Computed values

| formula | symmetry | method | result |
|---|---|---|---|
| Ni₃PbBiSe₂ | R3̄m, rhombohedral | r²SCAN | magnetic moment 0.00 μB/atom |
| zeta-Ta₄C₃ | - | r²SCAN | theoretical band gap 0.00 eV |
| CuSbTe | Cmcm, orthorhombic | r2SCAN, for the best-conducting or the mean polarisation | energy of the lowest plasmon for the best-conducting or the mean polarisation 16.40 eV |
| BiHgO₂I | P4mm, tetragonal | r²SCAN | electron effective mass 0.47 m_e |